DFT results

Task: estimate the r2SCAN result for a substitutionally disordered alloy of Ba0.125Sr0.875Cu2O2 (space group I41/amd, No. 141).
Answer: mean nearest neighbour distances (Ba–O) 2.79 Å and mean nearest neighbour distances (Sr–O) 2.64 Å